Simulation summary

According to r2SCAN+U, Ag4Ni2F9 (C2/c) has a site moments (Ni) of 1.72 μB.
At the DFT-r2SCAN level, RhPd$_{2}$Sn$_{4}$ (No. 12) shows a mean Bader basin volume (Rh) of 19.8 Å³, a mean Bader basin volume (Pd) of 20.0 Å³ and a mean Bader basin volume (Sn) of 21.2 Å³.
At the DFT-r2SCAN level, SrAu$_{3}$Sn$_{2}$ (No. 12) shows an interband ε2 (0.5 eV) of 60, an interband ε2 (0.75 eV) of 50, an interband ε2 (1 eV) of 41, an interband ε2 (1.25 eV) of 32, an interband ε2 (1.5 eV) of 31 and an interband ε2 (2 eV) of 21.
According to r2SCAN+rVV10, ZnRu(NH3)4(NO)(OH)Cl4 (Cmc21) has an energy above hull of 45 meV/atom, a cohesive energy of 3.57 eV/atom and a density of 2.42 g/cm³.
At the DFT-r2SCAN level, NiCuIn$_{4}$ (No. 140) shows a width of hyperbolic range of 0.00 eV and a mean interband ε2 from 800 to 2500 nm of 40.
At the DFT-r2SCAN level, cubic Laves phase LuAl2 (Fd-3m) shows a permittivity at 633 nm (ε1) of 2.7 and a permittivity at 633 nm (ε2) of 42.
At the DFT-r2SCAN level, BaCa3Au (Pm-3m) shows a nearest neighbours (Ca–Au) of 2.95 Å and a nearest neighbours (Ba–Ca) of 4.17 Å.
At the DFT-r2SCAN level, Y5ZrRu6 (Immm) shows a states at the Fermi level of 0.53 per eV per atom.